[vdW-DF2] MgCp2 adsorbed on bare cubic TaN(100), distorted, coverage 0.65 per nm², intact (remark: partly dissociated, with a bond stretched by over 18%; the thin slab distorts; the surface is metastable, as it has a lower form): minimum Mg-N distance between adsorbate Mg and surface N = 2.09 Å